DFT results

r2SCAN+rVV10 gives Eu(OH)₂ in P3̄m1 (remark: the magnetic order is undecided) a net moment of 1.40 μB/atom. r²SCAN predicts that PbSnAsS in P4/nmm has a net moment of 0.00 μB/atom. PBE predicts that Ta₇CoGe₂ in Cmc2₁ has a net moment of 0.00 μB/atom. r²SCAN gives KTl in Cmce a net moment of 0.00 μB/atom. r2SCAN+rVV10 predicts that Ba₂BiO₃I in C2/m has a net moment of 0.00 μB/atom. r²SCAN gives LuMnCo₄ in P6₃mc a net moment of 1.71 μB/atom. r²SCAN gives Rh₃PtAl₄ in I4/mmm a net moment of 0.00 μB/atom. r²SCAN predicts that BaOs2O6 in P-31m has a net moment of 0.22 μB/atom.